Computed values

Task: estimate the PBEsol ΔSCF on r²SCAN+rVV10 geometries result for an Al atom (bonded to 3 N, and to O of the surface) of intact adsorbed Al(NMe2)3 on hydroxylated α-Al2O3(0001), with 15.3 bridging OH per nm² (coverage 0.73 per nm²) (remark: not checked against measurements).
Answer: core-level Al 2p3/2 binding-energy shift (relative to Al bonded to 3 N in gaseous Al(NMe2)3) -1.29 eV

Task: estimate the HSE06 ΔSCF on r²SCAN+rVV10 geometries result for a surface Al atom (bonded to H and 3 N; level with the adsorbate-free surface's top heavy atom) beside intact adsorbed SiHCl3 on clean (10-10) surface of AlN (at a coverage of 1.08/nm²) (remark: its lab check passed, but had no case like this; partly dissociated, with a bond stretched by over 18%; at best metastable, as a reacted form is lower).
Answer: core-level Al 2p3/2 binding-energy shift (relative to the substrate's own line) 1.24 eV